DFT results

orthorhombic Sc2Fe3Ge5 (scandium iron germanide) [#72] by PBE → lattice constant a 9.312 Å, b-axis lattice constant 12.05 Å, unit cell dimension c 5.452 Å
Sr4FeMoO8 [Cmmm] by PBE+U → lattice constant a 5.563 Å, b-axis lattice constant 12.81 Å, unit cell dimension c 5.631 Å
monoclinic AlBN2 [#8], -0.5% biaxial strain parallel to (001) by PBE → lattice constant a 11.34 Å, b-axis lattice constant 2.662 Å, unit cell dimension c 4.906 Å, density 3.116 g cm⁻³, average distance from each atom to its closest neighbor 1.590 Å, min. Al–1NN distance 1.867 Å
monoclinic Ga3Nb3N8 (gallium niobium nitride) [#6], -2% biaxial strain parallel to (100) by PBE → lattice constant a 8.306 Å, b-axis lattice constant 3.280 Å, unit cell dimension c 8.078 Å, density 5.070 g cm⁻³, average distance from each atom to its closest neighbor 1.934 Å, min. Ga–1NN distance 1.906 Å
TaOS [Cmmm], at 8 GPa by PBE → lattice constant a 6.684 Å, b-axis lattice constant 8.465 Å, unit cell dimension c 3.173 Å, density 8.474 g cm⁻³, average distance from each atom to its closest neighbor 2.166 Å, min. Ta–1NN distance 2.036 Å
hexagonal NbSSe [#187], +1.5% biaxial strain parallel to (0001) by PBE+D3(BJ) → lattice constant a 3.408 Å, unit cell dimension c 23.59 Å, density 5.706 g cm⁻³, average distance from each atom to its closest neighbor 2.537 Å, min. Se–1NN distance 2.589 Å, longest center-to-vertex distance in the Se coordination polyhedron 2.591 Å
hexagonal Na5LiSe6 (sodium lithium selenide) [#189] by PBEsol → lattice constant a 7.849 Å, unit cell dimension c 5.489 Å, density 3.378 g cm⁻³, average distance from each atom to its closest neighbor 2.705 Å, min. Na–1NN distance 2.948 Å, longest center-to-vertex distance in the Na coordination polyhedron 3.075 Å
beta-H2CoO2, -1.6% biaxial strain parallel to (0001) by r2SCAN+rVV10 → lattice constant a 3.070 Å, unit cell dimension c 4.577 Å, density 4.131 g cm⁻³, average distance from each atom to its closest neighbor 1.189 Å, min. O–1NN distance 0.968 Å, longest center-to-vertex distance in the O coordination polyhedron 0.968 Å [lab value: unstrained H2CoO2 (β, C6 type, P-3m1): a = 3.195, c = 4.66 Å, density = 3.81 g/cm³]